Simulation summary

CaMgS2 [R-3m], temperature: 300 / Boltzmann equation in PET-MAD, on a structure that the potential relaxed and DFT didn't / mean lattice thermal conductivity at 300 K by the Boltzmann equation in a learned potential 9.92 W/(m K) / lattice thermal conductivity in its best direction at 300 K by the Boltzmann equation in a learned potential 11.19 W/(m K) / lattice thermal conductivity in its worst direction at 300 K by the Boltzmann equation in a learned potential 9.28 W/(m K) / ratio of the best direction's lattice thermal conductivity to the worst's at 300 K by the Boltzmann equation in a learned potential 1.21 / mean lattice thermal conductivity with one isotope of each element at 300 K by the Boltzmann equation in a learned potential 10.31 W/(m K) / mean width of the phonons, as a share of their frequency, at 300 K by the Boltzmann equation in a learned potential 1.32 %
Ba$_{2}$SiSb$_{4}$ [I$\bar{4}$2d] / r²SCAN / density 5.13 g/cm³ / energy above competing phases 81 meV/atom / cohesive energy 3.39 eV/atom
thallium tantalum oxide Tl$_{3}$TaO$_{4}$ [I$\bar{4}$3m] / r²SCAN / volume 20.3 Å³/atom
Ge(TeO$_{3}$)$_{2}$ [P$\bar{3}$], carriers: electrons, per-atom: 0.05 / r²SCAN / superconducting temperature with 0.05 electrons per atom in r2SCAN 12.9 K / superconducting temperature by anisotropic theory with 0.05 electrons per atom in r2SCAN 13.4 K / electron-phonon coupling λ with 0.05 electrons per atom in r2SCAN 1.21 / logarithmic mean energy of the phonons that couple with 0.05 electrons per atom in r2SCAN 12.1 meV